Calculated properties

Within rev-vdW-DF2, the band of the O-H stretch of weakly hydrogen-bonded OH bonded to Si (the lower in wavenumber of 2 such; one mode per cell) at the reacting site after the step O-H* + BCl3 → O-BCl2* + HCl on α-cristobalite SiO2(101) surface with 4.9 single silanol groups per nm² (cell area 1.6 nm²) (remark: such values missed their lab check in r2SCAN+rVV10; the product may have lower forms) is found to have a harmonic wavenumber of 3541 cm-1.
Within CCSD(T)//ωB97X-D3(BJ), the gas-phase dissociative electron attachment e⁻ + Y(OH)(OEt)2 → Y(OH)(OEt) + OEt⁻ (remark: not checked against measurements) is found to have a thermochemical threshold energy at 0 K of 3.18 eV.
The reaction Br* + H* → HBr(g) (recombinative desorption) at the two atoms of one dimer (Ge-Br and Sn-H) on hydrogen-passivated (2×1) reconstruction of the germanium (001) surface, outside the reaction site (2.56 nm² surface cell) was studied in rev-vdW-DF2//r²SCAN+rVV10 (remark: r2SCAN+rVV10 missed its lab check on barriers; no saddle was found), where its activation barrier equals 1.52 eV.
A Zn atom (bonded to 5 O; to 4 O without the defect; 3.69 Å from the defect) at an O vacancy (charge 0; the missing O was bonded to 1 In, 2 Ga and 1 Zn; nearest metals In at 1.6 Å, Ga at 2.0 Å, Zn at 2.1 Å, Ga at 2.2 Å and Zn at 3.6 Å) in amorphous In-Ga-Zn oxide (In:Ga:Zn = 1:3:2) was studied in r²SCAN (remark: such values missed their lab check; a learned potential made the glass), where its quadrupole coupling C_Q of ⁶⁷Zn equals -14.3 MHz and its field-gradient asymmetry η equals 0.84.